Simulation summary

Compound; Space group; Functional; Result
Zr2Fe2Rh2GaAl; P-4m2; r2SCAN; "mean Bader basin volume V_Bader of Zr 12.9 Å³; mean Bader basin volume V_Bader of Fe 14.8 Å³; mean Bader basin volume V_Bader of Rh 21.4 Å³; mean Bader basin volume V_Bader of Ga 15.0 Å³; mean Bader basin volume V_Bader of Al 8.7 Å³"
Zr2FePdSb2; I-42d; r2SCAN; "mean Bader basin volume V_Bader of Zr 15.1 Å³; mean Bader basin volume V_Bader of Fe 16.0 Å³; mean Bader basin volume V_Bader of Pd 21.2 Å³; mean Bader basin volume V_Bader of Sb 26.4 Å³"
Li2PdF6; P4_2/mnm; r2SCAN; "mean Bader basin volume V_Bader of Li 2.9 Å³; mean Bader basin volume V_Bader of Pd 10.3 Å³; mean Bader basin volume V_Bader of F 13.3 Å³"
Ag2Sc2PuS6; C2/m; r2SCAN; "mean Bader basin volume V_Bader of Ag 19.5 Å³; mean Bader basin volume V_Bader of Sc 10.2 Å³; mean Bader basin volume V_Bader of Pu 18.1 Å³; mean Bader basin volume V_Bader of S 27.6 Å³"
C16H2Br2F10N4; P-1; r2SCAN+rVV10; "mean Bader basin volume V_Bader of C 7.2 Å³; mean Bader basin volume V_Bader of H 6.1 Å³; mean Bader basin volume V_Bader of N 15.6 Å³; mean Bader basin volume V_Bader of Br 33.5 Å³; mean Bader basin volume V_Bader of F 14.5 Å³"
Y6SiP2S3; C2/m; r2SCAN; "mean Bader basin volume V_Bader of Y 15.3 Å³; mean Bader basin volume V_Bader of Si 32.2 Å³; mean Bader basin volume V_Bader of P 30.2 Å³; mean Bader basin volume V_Bader of S 28.5 Å³"
Pd2PtSn8; P-1; r2SCAN; "mean Bader basin volume V_Bader of Pd 20.7 Å³; mean Bader basin volume V_Bader of Pt 25.6 Å³; mean Bader basin volume V_Bader of Sn 25.7 Å³"
Sr3In3Sn; C2/m; r2SCAN; "mean Bader basin volume V_Bader of Sr 23.1 Å³; mean Bader basin volume V_Bader of In 42.5 Å³; mean Bader basin volume V_Bader of Sn 38.5 Å³"
Pd2Zn6Al; C2/m; r2SCAN; "mean Bader basin volume V_Bader of Pd 19.4 Å³; mean Bader basin volume V_Bader of Zn 14.0 Å³; mean Bader basin volume V_Bader of Al 8.1 Å³"
BaAuZn11; C2/m; r2SCAN; "mean Bader basin volume V_Bader of Ba 24.8 Å³; mean Bader basin volume V_Bader of Au 22.4 Å³; mean Bader basin volume V_Bader of Zn 15.8 Å³"
Y5HfRh6; Immm; r2SCAN; "mean Bader basin volume V_Bader of Y 14.4 Å³; mean Bader basin volume V_Bader of Hf 14.0 Å³; mean Bader basin volume V_Bader of Rh 24.6 Å³"
Y5Tl3; P6_3/mcm; r2SCAN; "mean Bader basin volume V_Bader of Y 21.1 Å³; mean Bader basin volume V_Bader of Tl 43.0 Å³"
Sc4Ir2ZnGa; R-3m; r2SCAN; "mean Bader basin volume V_Bader of Sc 10.5 Å³; mean Bader basin volume V_Bader of Ir 29.2 Å³; mean Bader basin volume V_Bader of Zn 18.4 Å³; mean Bader basin volume V_Bader of Ga 20.5 Å³"
La2Zn5Sn; Cmcm; r2SCAN; "mean Bader basin volume V_Bader of La 23.3 Å³; mean Bader basin volume V_Bader of Zn 18.7 Å³; mean Bader basin volume V_Bader of Sn 32.5 Å³"
Ca8Pd5Au; I-4; r2SCAN; "mean Bader basin volume V_Bader of Ca 15.0 Å³; mean Bader basin volume V_Bader of Pd 38.1 Å³; mean Bader basin volume V_Bader of Au 39.2 Å³"
Ba3La7Cr7Ti3O30; P1; r2SCAN+U; "mean Bader basin volume V_Bader of Ba 20.0 Å³; mean Bader basin volume V_Bader of La 17.4 Å³; mean Bader basin volume V_Bader of Cr 7.4 Å³; mean Bader basin volume V_Bader of Ti 6.7 Å³; mean Bader basin volume V_Bader of O 11.6 Å³"
MnSn5Cl12; C2/m; r2SCAN+U+rVV10; "mean Bader basin volume V_Bader of Mn 11.7 Å³; mean Bader basin volume V_Bader of Sn 22.6 Å³; mean Bader basin volume V_Bader of Cl 31.5 Å³"
MgSO4; I-4; r2SCAN; "mean Bader basin volume V_Bader of Mg 5.3 Å³; mean Bader basin volume V_Bader of S 3.4 Å³; mean Bader basin volume V_Bader of O 19.3 Å³"
Sc2Mg3Ru; P4/mmm; r2SCAN; "mean Bader basin volume V_Bader of Sc 13.0 Å³; mean Bader basin volume V_Bader of Mg 23.4 Å³; mean Bader basin volume V_Bader of Ru 29.7 Å³"
BaSr2ZnO4; Cmcm; r2SCAN; "mean Bader basin volume V_Bader of Ba 24.6 Å³; mean Bader basin volume V_Bader of Sr 16.5 Å³; mean Bader basin volume V_Bader of Zn 10.8 Å³; mean Bader basin volume V_Bader of O 16.3 Å³"
BaPtGe2; Cmcm; r2SCAN; "mean Bader basin volume V_Bader of Ba 26.9 Å³; mean Bader basin volume V_Bader of Pt 23.9 Å³; mean Bader basin volume V_Bader of Ge 21.5 Å³"
CoRh2; P-3m1; r2SCAN; "mean Bader basin volume V_Bader of Co 11.3 Å³; mean Bader basin volume V_Bader of Rh 13.8 Å³"
CsScSnI6; P312; r2SCAN+rVV10; "mean Bader basin volume V_Bader of Cs 41.0 Å³; mean Bader basin volume V_Bader of Sc 11.5 Å³; mean Bader basin volume V_Bader of Sn 24.8 Å³; mean Bader basin volume V_Bader of I 53.0 Å³"
C28H20Cl8N4O10; P-1; r2SCAN+rVV10; "mean Bader basin volume V_Bader of C 9.4 Å³; mean Bader basin volume V_Bader of H 6.1 Å³; mean Bader basin volume V_Bader of O 16.0 Å³; mean Bader basin volume V_Bader of N 7.0 Å³; mean Bader basin volume V_Bader of Cl 29.1 Å³"